Computed values

Formula	Space group	Method	Energy of formation [eV/atom]
CdAlS₂Cl	P2/m, monoclinic	r2SCAN	-0.9